Computed values

Crystal	Symmetry	Theory	Result	experimental value
Cs2CaZnF6	Fm-3m, No. 225	r²SCAN	density 4.87 g/cm3; E_hull (compound itself excluded from the hull) 12 meV per atom; cohesive energy of the solid 4.28 eV/atom	-
elpasolite Cs2KAlF6	-	r2SCAN+rVV10	density 4.35 g/cm3; E_hull (compound itself excluded from the hull) -46 meV per atom; cohesive energy of the solid 4.67 eV/atom	-
RbCd2Sb2	I4/mmm	GGA-PBEsol	density 6.09 g/cm3; DOS at the Fermi level 0.41 per eV per atom	-
Bi2Ir2O7	Fd-3m	r²SCAN	density 11.01 g/cm3; E_hull (compound itself excluded from the hull) -9 meV per atom; cohesive energy of the solid 4.63 eV/atom; DOS at the Fermi level 0.37 per eV per atom	-
LaCl	P6_3/mmc, No. 194	r2SCAN+rVV10	density 5.56 g/cm3; cohesive energy of the solid 4.62 eV/atom; DOS at the Fermi level 0.613 per eV per atom	-
CaPdAu2	P4/mmm, No. 123	r²SCAN	density 12.17 g/cm3; E_hull (compound itself excluded from the hull) 43 meV per atom; cohesive energy of the solid 3.87 eV/atom; DOS at the Fermi level 0.23 per eV per atom	-
CsAg2VO4	I-42m	r²SCAN	density 5.76 g/cm3; E_hull (compound itself excluded from the hull) 36 meV per atom; cohesive energy of the solid 4.42 eV/atom	-
perovskite HoTiO3	-	r²SCAN	density 7.63 g/cm3; E_hull (compound itself excluded from the hull) 21 meV per atom	-
SrThO3	Pm-3m	r2SCAN+rVV10	density 6.56 g/cm3; E_hull (compound itself excluded from the hull) 367 meV per atom; cohesive energy of the solid 6.78 eV/atom	SrThO3 (orthorhombic perovskite, Pnma): density 7.07 g/cm³ (theoretical density)
NaGeIO6	P312, No. 149	r²SCAN	density 4.72 g/cm3; E_hull (compound itself excluded from the hull) 11 meV per atom; cohesive energy of the solid 3.71 eV/atom	-
Li2CaP2	I4/mmm, No. 139	r²SCAN	density 2.24 g/cm3; E_hull (compound itself excluded from the hull) 19 meV per atom; cohesive energy of the solid 3.36 eV/atom; DOS at the Fermi level 0.03 per eV per atom	-
Na3Ag3P2	R-3m, No. 166	r2SCAN+rVV10	density 4.34 g/cm3; E_hull (compound itself excluded from the hull) 50 meV per atom; cohesive energy of the solid 2.78 eV/atom	-
LiScTe2	P-3m1, No. 164	r2SCAN+rVV10	density 4.99 g/cm3; E_hull (compound itself excluded from the hull) -52 meV per atom; cohesive energy of the solid 4.11 eV/atom	-
MnRuAs	Pnma, No. 62	r²SCAN	density 8.52 g/cm3; E_hull (compound itself excluded from the hull) 23 meV per atom; cohesive energy of the solid 4.50 eV/atom; DOS at the Fermi level 0.12 per eV per atom	-
CsSn5	P6/mmm, No. 191	r2SCAN+rVV10	density 6.09 g/cm3; E_hull (compound itself excluded from the hull) 120 meV per atom; cohesive energy of the solid 3.12 eV/atom; DOS at the Fermi level 0.47 per eV per atom	-
Sr6HgRe12O48	P222, No. 16	r²SCAN	density 4.66 g/cm3; E_hull (compound itself excluded from the hull) 3 meV per atom; cohesive energy of the solid 5.72 eV/atom	-
CuAlCl4	P-42c, No. 112	r2SCAN+rVV10	density 2.75 g/cm3; E_hull (compound itself excluded from the hull) 7 meV per atom; cohesive energy of the solid 3.63 eV/atom	-
La5YIn2	I4/mmm, No. 139	GGA-PBEsol	density 6.97 g/cm3; DOS at the Fermi level 1.35 per eV per atom	-
YPaAl2C3	Cm, No. 8	r²SCAN	density 6.74 g/cm3; cohesive energy of the solid 6.27 eV/atom	-
Pb2HgBr6	P-31m, No. 162	optB86b-vdW	density 5.99 g/cm3	-
Li2CeN2	P-3m1, No. 164	r²SCAN	density 5.02 g/cm3; cohesive energy of the solid 4.46 eV/atom	-
CaBiH	P4/nmm	r²SCAN	density 6.17 g/cm3; cohesive energy of the solid 2.82 eV/atom; DOS at the Fermi level 0.17 per eV per atom	-
AcB6	P6/mmm, No. 191	r²SCAN	density 5.19 g/cm3; E_hull (compound itself excluded from the hull) 508 meV per atom; cohesive energy of the solid 5.91 eV/atom; DOS at the Fermi level 0.26 per eV per atom	-
ScZr2In	P4/mmm, No. 123	r²SCAN	density 6.35 g/cm3; cohesive energy of the solid 4.74 eV/atom; DOS at the Fermi level 0.896 per eV per atom	-